Simulation summary

Calculations on K5CoP2 in P63/mmc with DFT-PBE yield a total magnetic moment per atom of 0.25 μB per atom.
Calculations on GdLaPd4 in F-43m (+1% biaxial strain in the (001) plane) with DFT-PBEsol yield a total magnetic moment per atom of 1.17 μB per atom.
Calculations on Ir3Co5 in Cmm2 with DFT-PBEsol yield a total magnetic moment per atom of 0.86 μB per atom.
With PBE+U, we obtain for Ba3VCr2O9 in P63/mmc a total magnetic moment per atom of 0.33 μB per atom.